When LiGe2P2 (space group No. 166) is calculated with isotropic Eliashberg theory in PBEsol, the superconducting temperature by isotropic Eliashberg theory is 1.3 K.
When CoRuAl2 (space group No. 225) is calculated with isotropic Eliashberg theory in PBEsol, the superconducting temperature by isotropic Eliashberg theory is 0.0 K.
When TlCu4Se3 (space group No. 123) is calculated with isotropic Eliashberg theory in PBEsol, the superconducting temperature by isotropic Eliashberg theory is 0.0 K.
When Li2AgB (space group No. 164) is calculated with isotropic Eliashberg theory in PBEsol, the superconducting temperature by isotropic Eliashberg theory is 0.0 K.